With r²SCAN+rVV10, we obtain for Ag2CdSiTe3S (space group Cm) an orbital radius of a hydrogen-like acceptor of 5.4 Å, a binding energy of a hydrogen-like donor of 15.0 meV, an orbital radius of a hydrogen-like donor of 42.9 Å and a static permittivity that screens a point charge of 11.2.